Relaxed structures from a DFT study of Cu on Ga's site at the P core of the Lomer edge dislocation in GaP (F-43m)

They can include metastable forms and reference structures, such as a clean host or a free molecule. Learned potentials proposed many of the starting structures, and made any amorphous part.

The defect in the dipole's cell (CuGa279P280, charge -1, net moment 1 μB), relaxed in r2SCAN:
560
Lattice="19.1433 -19.3605 -1.9294 19.1434 19.3605 1.9258 0 0 15.4207" pbc="T T T"
Ga 19.143 -17.298 -0.002
P 17.331 -15.868 -0.002
P 21.168 -15.92 -0.002
Ga 19.649 -11.773 -0.002
Ga 23.489 -11.806 -0.002
Ga 15.899 -11.673 -0.001
Ga 12.133 -11.516 -0.001
P 25.49 -10.46 -0.002
P 21.588 -10.391 -0.002
P 10.203 -10.25 -0.001
P 14.066 -10.266 -0.001
P 17.813 -10.339 -0.001
Ga 8.295 -6.411 -0.001
Ga 12.12 -6.411 -0.001
Ga 15.871 -6.31 -0.001
Ga 19.596 -6.22 -0.002
Ga 23.455 -6.208 -0.002
Ga 27.382 -6.127 -0.003
Ga 31.319 -6.127 -0.003
P 10.208 -5.156 -0.001
P 6.46 -5.019 -0.001
P 13.957 -5.021 0
P 17.659 -4.841 -0.001
P 21.473 -4.828 -0.001
P 25.359 -4.772 -0.001
P 33.345 -4.773 -0.002
P 29.352 -4.659 -0.002
Ga 8.999 -1.184 -0.002
Ga 11.422 -1.185 0.001
Ga 5.323 -0.787 0
Ga 15.1 -0.787 -0.001
Ga 1.464 -0.711 0.001
Ga 18.962 -0.709 0.001
Ga 22.859 -0.657 0.003
Ga 35.863 -0.666 -0.001
Ga 26.84 -0.554 -0.017
Ga 31.907 -0.569 -0.007
P 18.782 -18.647 1.926
Ga 21.387 -14.553 1.925
Ga 17.567 -14.509 1.924
P 23.4 -13.203 1.925
P 19.532 -13.142 1.925
P 15.818 -12.999 1.925
Ga 10.206 -8.962 1.926
Ga 14.062 -8.971 1.926
Ga 17.82 -8.998 1.926
Ga 21.597 -8.999 1.925
Ga 25.485 -9.026 1.925
P 8.272 -7.699 1.927
P 12.14 -7.7 1.927
P 15.943 -7.627 1.926
P 19.688 -7.592 1.926
P 23.53 -7.616 1.925
P 27.418 -7.567 1.925
Ga 10.209 -3.877 1.927
Ga 6.578 -3.711 1.927
Ga 13.841 -3.712 1.927
Ga 17.472 -3.481 1.926
Ga 21.299 -3.448 1.926
Ga 25.245 -3.363 1.925
Ga 33.469 -3.37 1.925
Ga 29.339 -3.216 1.925
P 8.454 -2.423 1.926
P 11.966 -2.425 1.927
P 4.918 -2.125 1.927
P 15.502 -2.127 1.926
P 19.293 -2.065 1.926
P 23.158 -2.032 1.925
P 35.553 -2.033 1.924
P 27.165 -1.92 1.925
P 31.547 -1.927 1.925
Ga 7.856 1.835 1.927
Ga 12.569 1.834 1.927
Ga 3.874 2.015 1.927
Ga 16.556 2.016 1.926
Ga 20.446 2.067 1.926
Ga 24.314 2.148 1.924
Ga 34.475 2.127 1.925
Cu 27.642 2.436 1.926
Ga 30.905 2.553 1.925
P 10.209 2.984 1.927
P 5.983 3.331 1.927
P 14.441 3.33 1.927
P 18.407 3.44 1.926
P 22.264 3.497 1.926
P 25.909 3.807 1.925
P 32.868 3.765 1.925
P 29.183 4.045 1.926
Ga 8.268 7.414 1.927
Ga 12.149 7.414 1.927
Ga 16.07 7.554 1.927
Ga 19.908 7.589 1.926
Ga 23.651 7.692 1.925
Ga 27.41 7.85 1.925
P 10.208 8.878 1.927
P 14.069 8.901 1.927
P 17.969 8.972 1.926
P 21.739 9.03 1.925
P 25.481 9.105 1.925
Ga 19.964 13.141 1.926
Ga 23.687 13.054 1.925
Ga 16.106 13.152 1.927
P 18.088 14.534 1.926
P 21.9 14.524 1.926
Ga 12.128 -11.523 3.844
P 14.063 -10.27 3.849
Ga 22.86 -0.657 3.848
Ga 35.864 -0.666 3.85
P 28.225 1.321 3.818
Ga 21.994 4.854 3.848
Ga 25.658 5.092 3.828
Ga 33.021 5.085 3.846
Ga 29.314 5.328 3.817
P 31.252 6.551 3.841
Ga 19.162 -17.3 3.853
P 17.358 -15.868 3.853
P 21.179 -15.919 3.853
Ga 19.649 -11.773 3.852
Ga 23.489 -11.806 3.852
Ga 15.898 -11.674 3.851
P 25.49 -10.46 3.852
P 21.588 -10.391 3.852
P 17.812 -10.339 3.853
P 10.206 -10.247 3.856
Ga 8.296 -6.411 3.855
Ga 12.12 -6.411 3.854
Ga 15.871 -6.31 3.854
Ga 19.596 -6.221 3.853
Ga 23.455 -6.208 3.852
Ga 27.382 -6.127 3.853
Ga 31.319 -6.127 3.852
P 10.208 -5.156 3.854
P 6.46 -5.018 3.854
P 13.957 -5.021 3.854
P 17.659 -4.841 3.853
P 21.473 -4.828 3.852
P 25.359 -4.772 3.851
P 33.345 -4.773 3.852
P 29.352 -4.659 3.852
Ga 9 -1.184 3.853
Ga 11.422 -1.185 3.855
Ga 5.323 -0.787 3.854
Ga 15.1 -0.787 3.853
Ga 1.464 -0.71 3.854
Ga 18.962 -0.71 3.851
Ga 26.839 -0.553 3.865
Ga 31.907 -0.57 3.857
P 7.426 0.518 3.854
P 12.996 0.517 3.855
P 3.516 0.668 3.855
P 16.906 0.667 3.854
P 20.788 0.713 3.853
P 24.688 0.783 3.854
P 34.039 0.782 3.852
P 30.451 1.273 3.867
Ga 10.209 4.45 3.854
Ga 6.147 4.715 3.854
Ga 14.271 4.714 3.853
Ga 18.175 4.808 3.852
P 8.246 5.968 3.854
P 12.171 5.967 3.854
P 16.16 6.157 3.853
P 20.026 6.221 3.852
P 23.726 6.379 3.858
P 27.412 6.586 3.863
Ga 10.208 10.325 3.854
Ga 14.074 10.334 3.854
Ga 17.962 10.362 3.854
Ga 21.735 10.367 3.854
Ga 25.49 10.395 3.853
P 16.028 11.747 3.854
P 23.611 11.741 3.853
P 12.141 11.794 3.854
P 19.868 11.773 3.854
Ga 18.268 15.91 3.854
Ga 22.091 15.881 3.853
P 20.271 17.298 3.853
Ga 27.707 2.539 5.749
P 18.783 -18.646 5.781
Ga 21.392 -14.552 5.781
Ga 17.576 -14.508 5.78
P 23.403 -13.203 5.78
P 19.538 -13.14 5.781
P 15.83 -12.995 5.781
Ga 10.208 -8.96 5.784
Ga 14.061 -8.974 5.778
Ga 17.82 -8.998 5.78
Ga 21.597 -9 5.78
Ga 25.484 -9.027 5.78
P 8.274 -7.698 5.783
P 12.142 -7.7 5.782
P 15.942 -7.629 5.78
P 19.688 -7.592 5.78
P 23.53 -7.616 5.779
P 27.418 -7.569 5.78
Ga 10.21 -3.876 5.782
Ga 6.578 -3.71 5.781
Ga 13.842 -3.712 5.782
Ga 17.471 -3.482 5.781
Ga 21.297 -3.449 5.779
Ga 25.233 -3.375 5.782
Ga 33.472 -3.373 5.781
Ga 29.345 -3.228 5.784
P 8.454 -2.423 5.781
P 11.966 -2.424 5.782
P 4.918 -2.124 5.782
P 15.502 -2.126 5.781
P 19.292 -2.065 5.78
P 23.155 -2.032 5.777
P 35.552 -2.032 5.778
P 27.16 -1.942 5.785
P 31.546 -1.935 5.782
Ga 7.858 1.834 5.782
Ga 12.563 1.834 5.782
Ga 3.881 2.015 5.783
Ga 16.54 2.014 5.781
Ga 20.405 2.061 5.78
Ga 24.198 2.122 5.773
Ga 34.516 2.118 5.777
Ga 30.99 2.568 5.769
P 10.209 2.984 5.782
P 5.987 3.331 5.782
P 14.432 3.331 5.782
P 18.384 3.441 5.781
P 22.206 3.494 5.778
P 25.776 3.774 5.769
P 32.934 3.769 5.779
P 29.339 4.115 5.773
Ga 8.268 7.414 5.782
Ga 12.149 7.413 5.781
Ga 16.071 7.554 5.781
Ga 19.909 7.588 5.78
Ga 23.651 7.696 5.783
Ga 27.412 7.861 5.784
P 10.208 8.878 5.782
P 14.069 8.901 5.781
P 17.969 8.971 5.781
P 21.739 9.031 5.783
P 25.48 9.108 5.784
Ga 19.965 13.142 5.782
Ga 23.687 13.055 5.781
Ga 16.106 13.152 5.782
P 18.088 14.534 5.782
P 21.9 14.524 5.781
Ga 19.163 -17.3 7.709
P 17.359 -15.868 7.709
P 21.18 -15.919 7.708
Ga 19.652 -11.773 7.708
Ga 23.49 -11.806 7.708
Ga 15.903 -11.672 7.709
Ga 12.14 -11.511 7.71
P 25.491 -10.461 7.708
P 21.59 -10.39 7.708
P 10.206 -10.252 7.709
P 14.072 -10.262 7.71
P 17.816 -10.337 7.709
Ga 8.296 -6.408 7.709
Ga 12.122 -6.41 7.709
Ga 15.869 -6.314 7.709
Ga 19.594 -6.222 7.708
Ga 23.451 -6.212 7.709
Ga 27.38 -6.131 7.709
Ga 31.322 -6.131 7.708
P 10.209 -5.155 7.709
P 6.46 -5.017 7.709
P 13.958 -5.02 7.71
P 17.657 -4.843 7.708
P 21.471 -4.829 7.707
P 25.355 -4.779 7.709
P 33.346 -4.775 7.708
P 29.352 -4.666 7.709
Ga 8.999 -1.185 7.709
Ga 11.421 -1.185 7.71
Ga 5.323 -0.787 7.71
Ga 15.097 -0.788 7.709
Ga 1.464 -0.712 7.71
Ga 18.956 -0.713 7.708
Ga 22.846 -0.669 7.706
Ga 35.863 -0.669 7.706
Ga 26.798 -0.58 7.707
Ga 31.907 -0.575 7.707
P 7.426 0.518 7.709
P 12.994 0.517 7.71
P 3.517 0.668 7.71
P 16.902 0.667 7.709
P 20.78 0.712 7.708
P 24.668 0.785 7.706
P 34.039 0.785 7.707
P 28.227 1.297 7.711
P 30.466 1.295 7.707
Ga 10.209 4.45 7.709
Ga 6.149 4.715 7.71
Ga 14.269 4.714 7.709
Ga 18.171 4.808 7.708
Ga 21.985 4.851 7.706
Ga 25.665 5.085 7.697
Ga 33.034 5.09 7.705
Ga 29.345 5.357 7.699
P 8.247 5.968 7.709
P 12.17 5.967 7.709
P 16.158 6.158 7.709
P 20.022 6.221 7.708
P 23.729 6.367 7.707
P 27.418 6.574 7.708
P 31.276 6.57 7.707
Ga 10.208 10.324 7.709
Ga 14.075 10.333 7.709
Ga 17.962 10.362 7.709
Ga 21.735 10.368 7.71
Ga 25.49 10.398 7.71
P 16.029 11.746 7.709
P 23.611 11.742 7.709
P 12.142 11.793 7.709
P 19.868 11.773 7.71
Ga 18.268 15.911 7.709
Ga 22.091 15.882 7.708
P 20.27 17.299 7.708
P 18.783 -18.646 9.637
Ga 21.392 -14.552 9.636
Ga 17.576 -14.508 9.637
P 23.403 -13.203 9.636
P 19.538 -13.14 9.636
P 15.829 -12.996 9.637
Ga 10.208 -8.96 9.635
Ga 14.061 -8.974 9.641
Ga 17.82 -8.998 9.638
Ga 21.595 -9.001 9.636
Ga 25.483 -9.029 9.636
P 8.274 -7.698 9.636
P 12.142 -7.699 9.636
P 15.941 -7.629 9.639
P 19.688 -7.592 9.637
P 23.528 -7.619 9.636
P 27.417 -7.571 9.636
Ga 10.209 -3.877 9.637
Ga 6.578 -3.71 9.637
Ga 13.841 -3.712 9.638
Ga 17.469 -3.483 9.636
Ga 21.293 -3.453 9.636
Ga 25.229 -3.377 9.635
Ga 33.473 -3.374 9.635
Ga 29.347 -3.23 9.635
P 8.453 -2.423 9.637
P 11.966 -2.424 9.638
P 4.918 -2.124 9.638
P 15.501 -2.127 9.637
P 19.289 -2.066 9.636
P 23.151 -2.034 9.636
P 35.553 -2.033 9.635
P 27.155 -1.935 9.635
P 31.545 -1.931 9.635
Ga 7.858 1.834 9.637
Ga 12.562 1.833 9.637
Ga 3.882 2.015 9.638
Ga 16.538 2.014 9.636
Ga 20.401 2.059 9.636
Ga 24.188 2.116 9.636
Ga 34.518 2.118 9.635
Ga 27.7 2.568 9.635
Ga 30.994 2.572 9.636
P 10.209 2.984 9.637
P 5.987 3.331 9.637
P 14.431 3.331 9.637
P 18.382 3.441 9.637
P 22.202 3.492 9.636
P 25.762 3.776 9.635
P 32.937 3.771 9.635
P 29.346 4.121 9.636
Ga 8.268 7.413 9.637
Ga 12.149 7.413 9.637
Ga 16.07 7.554 9.637
Ga 19.908 7.588 9.636
Ga 23.655 7.688 9.635
Ga 27.412 7.851 9.635
P 10.209 8.878 9.637
P 14.069 8.9 9.637
P 17.969 8.971 9.637
P 21.742 9.026 9.636
P 25.483 9.103 9.636
Ga 19.964 13.143 9.636
Ga 23.686 13.058 9.635
Ga 16.107 13.151 9.637
P 18.087 14.535 9.636
P 21.899 14.526 9.636
Ga 19.162 -17.3 11.564
P 17.358 -15.868 11.564
P 21.179 -15.919 11.564
Ga 19.649 -11.773 11.565
Ga 23.489 -11.807 11.564
Ga 15.898 -11.674 11.567
Ga 12.127 -11.523 11.575
P 25.49 -10.461 11.564
P 21.588 -10.391 11.564
P 14.062 -10.271 11.57
P 17.812 -10.339 11.565
P 10.206 -10.247 11.562
Ga 8.296 -6.41 11.565
Ga 12.12 -6.411 11.565
Ga 15.871 -6.31 11.565
Ga 19.595 -6.221 11.564
Ga 23.451 -6.212 11.563
Ga 27.38 -6.131 11.562
Ga 31.322 -6.131 11.562
P 10.208 -5.156 11.565
P 6.46 -5.018 11.564
P 13.956 -5.021 11.566
P 17.658 -4.841 11.565
P 21.472 -4.828 11.565
P 25.356 -4.779 11.562
P 33.346 -4.775 11.562
P 29.352 -4.666 11.562
Ga 8.999 -1.185 11.564
Ga 11.421 -1.185 11.566
Ga 5.323 -0.787 11.566
Ga 15.097 -0.788 11.565
Ga 1.464 -0.712 11.566
Ga 18.956 -0.714 11.565
Ga 22.846 -0.669 11.565
Ga 35.863 -0.668 11.563
Ga 26.798 -0.58 11.564
Ga 31.907 -0.575 11.563
P 7.426 0.518 11.565
P 12.994 0.517 11.565
P 3.517 0.668 11.566
P 16.902 0.667 11.564
P 20.78 0.712 11.564
P 24.668 0.785 11.566
P 34.039 0.785 11.563
P 28.227 1.297 11.56
P 30.466 1.295 11.564
Ga 10.209 4.45 11.565
Ga 6.149 4.715 11.565
Ga 14.269 4.714 11.565
Ga 18.171 4.808 11.565
Ga 21.985 4.851 11.566
Ga 25.665 5.085 11.574
Ga 33.034 5.09 11.566
Ga 29.345 5.356 11.572
P 8.247 5.968 11.565
P 12.17 5.967 11.565
P 16.158 6.158 11.565
P 20.022 6.221 11.564
P 23.729 6.367 11.564
P 27.418 6.574 11.563
P 31.276 6.569 11.564
Ga 10.208 10.322 11.565
Ga 14.076 10.332 11.565
Ga 17.963 10.361 11.564
Ga 21.736 10.368 11.561
Ga 25.49 10.398 11.561
P 16.029 11.745 11.565
P 23.611 11.742 11.562
P 12.142 11.79 11.565
P 19.868 11.773 11.563
Ga 18.268 15.91 11.564
Ga 22.091 15.882 11.564
P 20.271 17.298 11.564
P 18.782 -18.647 13.491
Ga 21.387 -14.553 13.492
Ga 17.567 -14.509 13.493
P 23.4 -13.204 13.491
P 19.532 -13.142 13.492
P 15.818 -12.999 13.494
Ga 10.206 -8.962 13.493
Ga 14.062 -8.971 13.493
Ga 17.82 -8.998 13.492
Ga 21.596 -8.999 13.492
Ga 25.484 -9.027 13.491
P 8.272 -7.699 13.492
P 12.14 -7.7 13.492
P 15.943 -7.627 13.493
P 19.688 -7.592 13.492
P 23.53 -7.616 13.492
P 27.418 -7.569 13.491
Ga 10.209 -3.877 13.493
Ga 6.578 -3.711 13.492
Ga 13.841 -3.712 13.493
Ga 17.471 -3.481 13.493
Ga 21.297 -3.449 13.493
Ga 25.233 -3.376 13.489
Ga 33.472 -3.374 13.489
Ga 29.345 -3.228 13.487
P 8.453 -2.423 13.492
P 11.966 -2.424 13.493
P 4.918 -2.125 13.493
P 15.502 -2.126 13.492
P 19.292 -2.064 13.493
P 23.155 -2.032 13.495
P 35.553 -2.032 13.491
P 27.16 -1.943 13.485
P 31.546 -1.934 13.489
Ga 7.858 1.834 13.492
Ga 12.563 1.834 13.493
Ga 3.881 2.015 13.493
Ga 16.54 2.014 13.492
Ga 20.405 2.061 13.493
Ga 24.198 2.122 13.5
Ga 34.516 2.119 13.492
Ga 27.706 2.539 13.522
Ga 30.989 2.568 13.503
P 10.209 2.984 13.493
P 5.987 3.331 13.493
P 14.432 3.331 13.493
P 18.384 3.441 13.493
P 22.206 3.494 13.494
P 25.776 3.774 13.502
P 32.933 3.769 13.492
P 29.339 4.115 13.498
Ga 8.268 7.413 13.493
Ga 12.149 7.413 13.493
Ga 16.071 7.554 13.493
Ga 19.909 7.588 13.493
Ga 23.651 7.696 13.489
Ga 27.411 7.861 13.487
P 10.208 8.877 13.493
P 14.069 8.9 13.493
P 17.969 8.971 13.492
P 21.739 9.031 13.488
P 25.48 9.109 13.487
Ga 19.965 13.142 13.491
Ga 23.687 13.055 13.491
Ga 16.107 13.151 13.492
P 18.088 14.535 13.492
P 21.9 14.524 13.491
P 7.425 0.518 15.42
P 12.996 0.516 15.42
P 3.516 0.668 15.421
P 16.906 0.667 15.419
P 20.788 0.713 15.419
P 24.688 0.782 15.417
P 34.039 0.782 15.417
P 30.45 1.273 15.405
Ga 10.209 4.45 15.421
Ga 6.147 4.715 15.421
Ga 14.271 4.714 15.421
Ga 18.175 4.808 15.421
Ga 21.994 4.854 15.425
Ga 25.657 5.091 15.442
Ga 33.021 5.085 15.424
P 8.246 5.967 15.421
P 12.171 5.967 15.421
P 16.16 6.157 15.421
P 20.026 6.221 15.42
P 23.725 6.379 15.413
P 31.25 6.55 15.429
P 27.41 6.586 15.408
Ga 10.208 10.324 15.42
Ga 14.075 10.333 15.42
Ga 17.962 10.362 15.42
Ga 21.736 10.367 15.418
Ga 25.49 10.395 15.418
P 16.028 11.746 15.42
P 23.611 11.741 15.418
P 12.142 11.793 15.42
P 19.868 11.773 15.419
Ga 18.268 15.911 15.42
Ga 22.091 15.881 15.419
P 20.271 17.298 15.42
P 28.223 1.322 15.454
Ga 29.312 5.327 15.455
